First-principles data

compound & system & functional & remark & result \\
\hline
clean (100) surface of TiN & reaction [C4H9S]* + WCl5 → Cl* + [C4H9S]WCl4 at a full inhibitor layer of butanethiol (bound by BuSH → C4H9S* + ½ H2; 5.6 per nm²), supercell area of 1.78 nm² & r2SCAN+rVV10 & not checked against measurements; in the adsorbed product the ligand only bridges to the surface; other bonds change too; the reference layer relaxed to a lower form & energy of the adsorbed products relative to the separated reactants 0.07 eV \\
otherwise H-covered Si(001)-2×1, calculated in a cell of four dimers & reaction Cl* + H* → HCl(g) (recombinative desorption) at the two atoms of one dimer (Si-Cl and Si-H), surface supercell of 1.18 nm² & HSE06-D3(BJ)//r2SCAN+rVV10 & not checked against measurements & reaction energy to the separated products 3.02 eV \\